HSE06 predicts that a hafnium–hafnium defect pair (Hf_Al–Hf_Al) in alpha-Al2O3 (charge -1, spin 1/2, about Ci symmetry, nucleus: Al with 6 O at 1.84 to 2.00 Å, 2.91 Å from the atom with the most spin, mean of 2 alike) has a ²⁷Al CQ of 2.73 MHz, an electric field gradient asymmetry parameter of 0.16, a Voronoi spin population of the atom of 0.003 electrons, an atomic s spin population ρs (PAW sphere) of 0.001 electrons and a d-projected spin magnetization within the atom's PAW sphere of 0.001 electrons. PBEsol on HSE06 geometries predicts that iridium at the aluminum position in AlN (charge 0, spin 1, about C3v symmetry, nucleus: Al with 4 N at 1.85 to 1.89 Å, 3.16 Å from the atom with the most spin, mean of 6 alike) has a ²⁷Al CQ of -2.82 MHz and a Voronoi spin population of the atom of 0.024 electrons.